First-principles data

HfTiTe₄(110) in Imma (thickness t = 5.5 Å) was studied in DFT (r2SCAN), where its electron affinity χ equals 4.72 eV. Within HISS, SrRhGe₃(100) in I4mm (thickness t = 6.6 Å) (remark: doubtful: it includes the strain energy of another functional's geometry) is found to have a surface formation energy of 0.92 J/m2. Zn substituting for V in C15 TaV2 in Fd-3m (1 in 16) was studied in WC, where its electronic density of states near the Fermi level (within about 0.4 eV) equals 0.982 states/eV per atom. Within DFT (r2SCAN), a neutral Sn-on-Hf antisite (13-fold site) in Hf6RhSn2 in P-62m (27-atom cell) is found to have an average outward displacement of the defect's nearest neighbors of 0.015 Å and a maximum host-atom displacement of 0.097 Å. A Li substitutional on Pt in L12 MnPt₃ in Pm-3m (substituted fraction x = 1/24) was studied in MACE-MPA-0 (machine-learned potential), where its substitutional energy equals -0.25 eV. Nb₂NiGe₂(100) in C2/m (thickness t = 8.6 Å) was studied in r²SCAN+rVV10, where its electronic density of states near the Fermi level (within about 0.2 eV) equals 0.567 states/eV per atom. A (001)-oriented film of AgSnMnTe₃ (thickness: approx. 9 Å, indexing: ordered cell) was studied in DFT (PBEsol), where its electronic density of states near the Fermi level (within about 0.2 eV) equals 0.237 states/eV per atom, its DOS spin polarization near EF equals 87.49 % and its max. atomic spin moment ms equals 3.866 μ_B. A Pd substitutional on Co in Co₂AlSi₂ in P-3m1 (substituted fraction x = 1/12) was studied in DFT (r2SCAN), where its a-axis length equals 3.920 Å, its c-axis lattice parameter equals 4.616 Å, its average of the 11 shortest interatomic distances from the doping site equals 2.556 Å and its relative variation of the volume per atom equals 2.102 %. RuCo₄Ni(010) in Amm2 (thickness t = 7.5 Å) was studied in MACE-MPA-0 (machine-learned potential), where its surface formation energy equals 2.52 J/m2. Within HSEsol, Ba4ZnIn2 in I4/mmm is found to have an electronic density of states near the Fermi level (within about 0.4 eV) of 0.761 states/eV per atom. Within DFT (r2SCAN), InGa₃AsBiSb₂ in Fmm2 is found to have a V/N of 29.5 Å³ per atom. Within hybrid DFT (HSE06), a Nb substitutional on W in a sheet of WMoSSe₃ (substituted fraction x = 1/6) (remark: doubtful: the k-mesh, or the interpolation on it, may be too coarse) is found to have a calculated largest energy gap near the Fermi level of 1.906 eV.